r2SCAN+rVV10 predicts that the 180° domain wall on (100) in tetragonal PbTiO3 (at +2% biaxial strain across the polar axis) (remark: this method missed its lab check) has a δDW (2ξ of tanh profile) of 4.8 Å.

r2SCAN+rVV10 gives the (110) 180° DW in the tetragonal phase of BaTiO3 (both lattice directions normal to the polar axis strained by -2%) (remark: this method missed its lab check) a δDW (2ξ of tanh profile) of 3.1 Å.

DFT-PBEsol gives the 180° (10-10) wall in R3c-structured LiNbO3 (X-type domain wall, biaxial strain +3% (⊥ c)) a δDW (2ξ of tanh profile) of 2.3 Å.

DFT-r2SCAN predicts that the 180° (11-20) wall in R3c-structured LiTaO3 (the Y wall) has a δDW (2ξ of tanh profile) of 2.8 Å.